Calculated properties

r²SCAN ΔSCF predicts that a Zn atom (neighbours O at 1.92, 1.96, 1.96 and 2.03 Å; nearest metal In at 2.91 Å) in low-density a-InGaZnO$_{4}$ model with ρ = 5.53 g·cm⁻³ (pristine structure from quench run 2) (remark: not checked against measurements; a learned potential made the glass) has a ΔBE(Zn 2p) relative to the Zn mean in the defect-free film of -0.01 eV.